DFT-PBEsol gives CsNa2Bi (Fm-3m) a Hill shear modulus of 8.41 GPa, a VRH Young's modulus of 21.60 GPa, an elastic modulus C11 of 33.43 GPa, an elastic modulus C12 of 8.34 GPa, an elastic modulus C44 of 6.40 GPa and a polycrystalline longitudinal elastic wave velocity vl of 2.410 km/s.

PET-OMat-S (machine-learned potential) gives Pd4ZnGaP (P4/mmm) a Hill shear modulus of 42.57 GPa, a VRH Young's modulus of 116.1 GPa, an elastic modulus C11 of 184.6 GPa, an elastic modulus C12 of 123.8 GPa, an elastic modulus C13 of 115.3 GPa and an elastic modulus C33 of 204.2 GPa.